Relaxed structures from a DFT study of these cases:
- a 2-atom Rh cluster on α-cristobalite SiO2(101) with 2.4 OSiMe3 and 2.4 OH per nm²
- a single Rh adatom on α-cristobalite SiO2(101) with 2.4 OSiMe3 and 2.4 OH per nm²
- a 3-atom Rh cluster on α-cristobalite SiO2(101) with 2.4 OSiMe3 and 2.4 OH per nm²
- a 4-atom Rh cluster on α-cristobalite SiO2(101) with 2.4 OSiMe3 and 2.4 OH per nm²
- a 5-atom Rh cluster on α-cristobalite SiO2(101) with 2.4 OSiMe3 and 2.4 OH per nm²
- a 6-atom Rh cluster on α-cristobalite SiO2(101) with 2.4 OSiMe3 and 2.4 OH per nm²

They can include metastable forms and reference structures, such as a clean host or a free molecule. Learned potentials proposed many of the starting structures, and made any amorphous part.

A slab (C12H48O64Rh6Si36, net moment 2 μB), relaxed in r2SCAN+rVV10 with the first 40 atoms held:
166
Lattice="12.8567 0 0 -2.0524 12.6918 0 0 0 30.6" pbc="T T F"
H 7.08 2.814 2
H 3.353 5.987 2
H -0.375 9.16 2
H 8.755 12.333 2
H 1.73 0.184 2.474
H 10.859 3.357 2.474
H 7.132 6.53 2.474
H 3.405 9.703 2.474
O 5.86 1.102 3.332
O 2.133 4.275 3.332
O 11.262 7.448 3.332
O 7.535 10.621 3.332
Si 6.589 2.542 3.355
Si 2.862 5.715 3.355
Si -0.866 8.888 3.355
Si 8.264 12.061 3.355
Si 2.254 0.294 3.843
O 9.266 0.518 3.774
Si 11.383 3.467 3.843
O 5.539 3.691 3.774
Si 7.656 6.64 3.843
O 1.812 6.864 3.774
Si 3.929 9.813 3.843
O 10.942 10.037 3.774
O 0 2.816 3.898
O 9.129 5.989 3.898
O 5.402 9.162 3.898
O 1.675 12.335 3.898
Si 5.232 0.017 4.345
O 2.383 1.84 4.29
Si 1.505 3.19 4.345
O 11.512 5.013 4.29
Si 10.634 6.363 4.345
O 7.785 8.186 4.29
Si 6.907 9.536 4.345
O 4.058 11.358 4.29
O 7.806 2.577 4.414
O 4.078 5.75 4.414
O 0.351 8.923 4.414
O 9.48 12.096 4.414
Si 9.1 1.721 4.837
Si 1.649 8.071 4.839
Si 10.778 11.238 4.846
O 10.412 2.665 4.868
Si 5.377 4.891 4.853
O 6.684 5.84 4.863
O 2.957 9.017 4.864
O -0.771 12.189 4.867
O 5.284 0.669 5.82
O 10.718 6.962 5.838
O 1.525 3.794 5.854
O 6.93 10.122 5.867
O 8.845 1.125 6.311
O 5.178 4.295 6.34
O 1.407 7.524 6.333
O 10.579 10.646 6.334
O 2.149 11.376 7.114
O 0.413 1.875 7.239
O 9.519 5.065 7.208
Si 4.824 0.18 7.28
Si 1.07 3.349 7.34
Si 10.204 6.527 7.303
O 5.841 8.206 7.259
Si 6.492 9.677 7.371
O 11.036 0.545 7.641
O 3.584 6.917 7.684
Si 9.555 1.171 7.754
O 7.314 3.755 7.822
Si 5.807 4.34 7.831
Si 2.097 7.5 7.789
O 9.11 7.605 7.775
O -0.113 10.141 7.779
Si -1.637 10.686 7.815
O 3.688 1.173 7.857
O -0.035 4.366 7.942
O 5.419 10.743 7.969
Si 1.401 10.452 8.212
O 6.069 0.221 8.296
Si 12.492 0.882 8.256
O 9.667 2.684 8.319
Si 8.828 4.071 8.288
Si 5.044 7.263 8.336
O 2.326 3.357 8.355
O 5.845 5.841 8.422
O 11.425 6.545 8.358
O 2.169 9.03 8.408
O 7.753 9.717 8.391
O -1.583 12.197 8.399
O 1.169 6.592 8.729
O 8.679 0.286 8.773
Si 3.585 2.464 8.836
O 4.914 3.374 8.775
Si 9.023 8.818 8.84
O 10.357 9.742 8.786
Si -0.158 5.691 8.866
Si 5.286 12.083 8.852
O 1.502 11.261 9.638
O 12.379 1.516 9.743
O 4.917 8.025 9.715
H 1.043 12.108 9.731
H 11.946 2.369 9.838
O 8.933 4.665 9.791
H 8.451 5.462 10.044
O 3.365 1.897 10.332
O 8.923 8.19 10.309
O -0.339 5.27 10.408
O 5.043 11.822 10.437
Rh 3.014 8.679 10.645
H 7.418 2.235 10.711
H 2.58 7.025 10.811
H 5.745 1.743 10.989
H 6.877 6.097 10.981
H 0.378 8.013 11.064
H 11.453 8.286 11.057
H 7.734 10.507 11.129
H 3.524 4.887 11.207
H 9.774 0.411 11.267
H 6.142 9.832 11.278
C 6.74 1.763 11.431
H 0.747 3.297 11.389
Rh 3.086 11.147 11.442
C -0.585 7.851 11.63
H 5.012 4.069 11.704
C 7.146 9.806 11.733
Si 7.393 0.066 11.84
Rh 5.319 7.925 11.824
Si 8.099 8.19 11.761
H 0.811 1.612 11.889
Si 3.066 2.518 11.853
C 3.954 4.167 11.946
Si -0.592 5.995 11.884
C 7.013 6.718 11.875
Rh 1.137 9.546 12.027
C 1.229 2.603 12.077
H 9.824 5.492 12.053
C 9.205 0.346 12.199
H 6.72 2.408 12.313
Rh 3.314 6.612 12.296
H 1.667 5.261 12.427
H 10.847 4.135 12.512
H 1.767 11.066 12.473
C 10.734 5.222 12.589
H -0.551 8.306 12.641
H 9.293 1.318 12.694
H 7.063 10.207 12.741
H 7.118 6.082 12.754
H 7.621 12.291 12.834
H 3.887 4.549 12.981
C 0.856 5.711 13.025
C 4.335 11.686 12.98
H 3.352 0.389 13.083
H 0.976 2.888 13.099
Rh 3.348 8.981 13.059
H 9.822 9.352 13.098
C 3.727 1.41 13.182
H 4.813 1.366 13.212
C 9.282 8.405 13.187
H 10.006 7.602 13.293
H 1.198 6.675 13.429
H 5.395 7.94 13.401
H 4.933 10.873 13.415
H 10.604 5.466 13.645
H 3.778 12.175 13.781
H 0.666 5.036 13.86
H 3.38 1.799 14.144
H 8.69 8.446 14.106

A slab (C12H48O64Rh6Si36), relaxed in PBEsol with the first 40 atoms held:
166
Lattice="12.8567 0 0 -2.0524 12.6918 0 0 0 30.6" pbc="T T F"
H 7.08 2.814 2
H 3.353 5.987 2
H -0.375 9.16 2
H 8.755 12.333 2
H 1.73 0.184 2.474
H 10.859 3.357 2.474
H 7.132 6.53 2.474
H 3.405 9.703 2.474
O 5.86 1.102 3.332
O 2.133 4.275 3.332
O 11.262 7.448 3.332
O 7.535 10.621 3.332
Si 6.589 2.542 3.355
Si 2.862 5.715 3.355
Si -0.866 8.888 3.355
Si 8.264 12.061 3.355
Si 2.254 0.294 3.843
O 9.266 0.518 3.774
Si 11.383 3.467 3.843
O 5.539 3.691 3.774
Si 7.656 6.64 3.843
O 1.812 6.864 3.774
Si 3.929 9.813 3.843
O 10.942 10.037 3.774
O 0 2.816 3.898
O 9.129 5.989 3.898
O 5.402 9.162 3.898
O 1.675 12.335 3.898
Si 5.232 0.017 4.345
O 2.383 1.84 4.29
Si 1.505 3.19 4.345
O 11.512 5.013 4.29
Si 10.634 6.363 4.345
O 7.785 8.186 4.29
Si 6.907 9.536 4.345
O 4.058 11.358 4.29
O 7.806 2.577 4.414
O 4.078 5.75 4.414
O 0.351 8.923 4.414
O 9.48 12.096 4.414
Si 9.104 1.723 4.847
Si 1.65 8.063 4.838
O 10.418 2.67 4.884
Si 5.374 4.878 4.859
O 6.68 5.842 4.881
O 2.955 9.022 4.883
Si 10.788 11.236 4.873
O -0.769 12.202 4.88
O 5.261 0.68 5.826
O 1.544 3.836 5.841
O 6.955 10.23 5.83
O 10.656 6.933 5.88
O 8.844 1.151 6.337
O 5.181 4.186 6.322
O 1.403 7.406 6.29
O 10.699 10.649 6.392
O 5.769 8.364 7.098
Si 4.817 0.339 7.341
O 0.442 1.973 7.284
Si 1.088 3.457 7.349
Si 6.486 9.798 7.329
O 2.022 11.588 7.307
O 9.517 5.134 7.423
Si 10.229 6.591 7.418
O 11.07 0.588 7.617
O 3.649 6.865 7.611
Si 2.174 7.518 7.708
Si 9.586 1.218 7.772
Si 5.874 4.368 7.781
O 3.805 1.467 7.906
O 7.33 3.659 7.855
O -0.017 4.496 7.921
Si -1.587 10.764 7.917
O 6.087 5.941 8.047
O 9.18 7.693 7.968
O 5.397 10.83 7.976
Si 5.146 7.257 8.107
O 2.327 9.081 8.101
O -0.073 10.192 8.103
O 6.113 0.359 8.304
Si 12.503 0.966 8.278
Si 1.51 10.447 8.337
O 9.723 2.721 8.372
O 2.337 3.561 8.375
Si 8.806 4.077 8.432
O 11.508 6.648 8.426
O 7.731 9.801 8.36
O -1.534 12.304 8.432
O 8.722 0.326 8.81
O 1.284 6.707 8.78
Si 3.587 2.704 8.933
O 4.909 3.688 8.928
Si -0.052 5.795 8.902
O 10.319 9.907 8.902
Si 5.292 12.17 8.876
Si 8.99 8.966 8.958
O 5.232 7.787 9.622
O 12.33 1.592 9.769
H 11.843 2.433 9.829
O 1.937 10.891 9.867
O 8.767 4.609 9.958
H 7.019 2.32 10.104
H 4.606 8.508 10.073
O 3.307 2.178 10.424
H 7.884 4.882 10.371
H 1.338 11.406 10.444
O -0.121 5.343 10.46
O 8.722 8.542 10.485
O 5.017 11.952 10.484
H 5.497 1.863 10.931
H 1.322 8.126 10.854
H -0.402 8.309 10.972
Rh 3.76 10.068 11.041
C 6.575 2.039 11.072
Rh 5.773 4.514 11.184
H 9.547 1.628 11.258
Rh 6.443 6.988 11.292
H 0.008 12.171 11.347
H 7.762 12.573 11.433
C 0.445 7.923 11.568
Si 7.4 0.458 11.674
H 0.736 3.22 11.659
H 2.668 5.298 11.713
C 9.239 0.734 11.821
H 6.75 2.867 11.836
H 0.305 1.526 11.926
Si 0.298 6.086 11.904
Rh 2.864 8.092 11.948
Si 2.76 1.776 11.952
H 6.563 9.977 11.972
H 1.708 12.143 12.033
C 0.702 12.602 12.093
C 1.001 2.32 12.232
Rh 4.305 6.215 12.205
Si 8.627 8.548 12.169
H 8.617 6.032 12.432
H 10.673 9.953 12.351
H 6.395 4.965 12.513
H 0.493 8.534 12.488
Rh 5.209 8.763 12.469
C 1.948 5.472 12.587
C 7.945 6.885 12.647
H 11.052 8.253 12.739
H 10.827 5.941 12.784
C 10.297 9.043 12.847
C 7.402 9.841 12.754
H 9.514 0.882 12.878
H 4.299 3.516 12.869
H 7.802 10.859 12.892
C 11.828 5.631 13.124
H 0.296 12.312 13.077
C 3.927 2.514 13.199
H 1.861 4.534 13.153
H 3.572 12.266 13.197
H 0.845 2.527 13.305
H 11.813 4.536 13.255
H 2.346 6.235 13.32
C 4.639 12.526 13.272
H 4.813 1.881 13.363
H 5.168 11.611 13.589
H 7.664 6.84 13.714
H 6.982 9.532 13.738
H 10.192 9.261 13.923
H 6.817 0.598 14.059
H -0.839 6.089 14.108
H 3.427 2.647 14.173

A slab (C12H48O64Rh6Si36), relaxed in rev-vdW-DF2 with the first 40 atoms held:
166
Lattice="12.8567 0 0 -2.0524 12.6918 0 0 0 30.6" pbc="T T F"
H 7.08 2.814 2
H 3.353 5.987 2
H -0.375 9.16 2
H 8.755 12.333 2
H 1.73 0.184 2.474
H 10.859 3.357 2.474
H 7.132 6.53 2.474
H 3.405 9.703 2.474
O 5.86 1.102 3.332
O 2.133 4.275 3.332
O 11.262 7.448 3.332
O 7.535 10.621 3.332
Si 6.589 2.542 3.355
Si 2.862 5.715 3.355
Si -0.866 8.888 3.355
Si 8.264 12.061 3.355
Si 2.254 0.294 3.843
O 9.266 0.518 3.774
Si 11.383 3.467 3.843
O 5.539 3.691 3.774
Si 7.656 6.64 3.843
O 1.812 6.864 3.774
Si 3.929 9.813 3.843
O 10.942 10.037 3.774
O 0 2.816 3.898
O 9.129 5.989 3.898
O 5.402 9.162 3.898
O 1.675 12.335 3.898
Si 5.232 0.017 4.345
O 2.383 1.84 4.29
Si 1.505 3.19 4.345
O 11.512 5.013 4.29
Si 10.634 6.363 4.345
O 7.785 8.186 4.29
Si 6.907 9.536 4.345
O 4.058 11.358 4.29
O 7.806 2.577 4.414
O 4.078 5.75 4.414
O 0.351 8.923 4.414
O 9.48 12.096 4.414
Si 9.102 1.721 4.85
Si 1.646 8.059 4.845
O 10.42 2.668 4.894
Si 5.372 4.876 4.868
O 6.683 5.841 4.893
O 2.958 9.016 4.894
Si 10.786 11.232 4.878
O -0.766 12.197 4.89
O 5.258 0.677 5.835
O 1.572 3.84 5.84
O 10.663 6.939 5.878
O 6.942 10.199 5.851
O 8.83 1.129 6.331
O 5.165 4.184 6.331
O 1.363 7.393 6.29
O 10.671 10.627 6.391
O 0.424 1.916 7.179
O 5.768 8.313 7.155
O 2.057 11.497 7.242
Si 4.793 0.285 7.337
Si 1.06 3.406 7.317
O 9.456 5.118 7.367
Si 10.192 6.57 7.398
Si 6.468 9.767 7.354
O 11.057 0.544 7.619
O 3.614 6.804 7.581
Si 2.133 7.452 7.714
Si 9.577 1.193 7.766
Si 5.819 4.315 7.816
O -0.084 4.435 7.842
O 3.73 1.37 7.91
O 7.29 3.625 7.896
O 9.141 7.685 7.924
Si -1.596 10.729 7.913
O 5.364 10.798 7.99
Si 5.087 7.215 8.145
O -0.083 10.138 8.067
Si 12.511 0.939 8.232
O 6.02 5.885 8.164
O 2.303 9.006 8.157
O 6.071 0.322 8.334
Si 1.502 10.401 8.307
O 9.717 2.708 8.35
O 2.26 3.476 8.408
Si 8.787 4.057 8.409
O 11.455 6.593 8.434
O 7.703 9.786 8.408
O -1.527 12.275 8.423
O 8.702 0.308 8.798
O 1.243 6.607 8.766
O 4.841 3.596 8.925
Si -0.108 5.703 8.868
O 10.31 9.876 8.91
Si 5.273 12.149 8.888
Si 3.518 2.608 8.953
Si 8.979 8.93 8.958
O 12.38 1.63 9.7
O 5.054 7.761 9.662
H 11.904 2.476 9.765
O 1.9 10.969 9.806
O 8.804 4.612 9.938
H 6.972 2.331 10.125
H 4.468 8.536 10.05
O 3.237 2.068 10.444
H 7.972 4.963 10.356
O -0.188 5.168 10.399
H 1.213 11.251 10.436
O 8.751 8.426 10.472
O 5.061 11.946 10.51
H 1.251 7.832 10.897
H -0.469 8.216 10.934
H 5.501 1.818 10.992
C 6.575 2.015 11.099
Rh 3.727 10.118 11.087
H 9.923 0.076 11.245
H 9.523 1.807 11.255
Rh 5.698 4.625 11.356
Rh 6.32 7.108 11.388
H -0.083 11.991 11.417
C 0.319 7.743 11.542
H 6.977 10.434 11.623
Si 7.476 0.472 11.68
C 9.316 0.842 11.744
H 0.591 3.026 11.675
H 0.211 1.324 11.949
H 6.745 2.829 11.857
Si 0.076 5.913 11.884
Si 2.664 1.63 11.96
H 2.492 5.276 11.954
Rh 2.777 8.183 12.086
H 1.612 11.986 12.102
C 0.613 12.452 12.144
C 0.886 2.138 12.244
Si 8.634 8.623 12.151
H 10.818 9.83 12.282
H 10.522 5.727 12.438
Rh 4.238 6.308 12.428
H 0.41 8.326 12.478
C 7.55 10.117 12.508
Rh 5.087 8.86 12.646
C 1.669 5.346 12.724
H 8.412 6.158 12.711
H 9.651 0.912 12.791
H 6.269 4.865 12.765
C 7.809 7.078 12.782
C 11.463 5.443 12.931
H 10.992 8.162 12.896
C 10.324 9.028 12.856
H 8.122 10.983 12.881
H 4.085 3.408 13.005
H 11.45 4.349 13.061
H 0.202 12.208 13.138
C 3.802 2.364 13.246
H 1.598 4.383 13.239
H 4.733 1.79 13.349
H 0.735 2.337 13.317
H 6.83 9.878 13.337
H 3.736 12.243 13.279
C 4.783 12.576 13.328
H 1.929 6.105 13.494
H 5.376 11.733 13.712
H 7.487 7.185 13.833
H 11.49 5.905 13.929
H 10.185 9.391 13.888
H 6.909 0.711 14.055
H 3.307 2.369 14.231
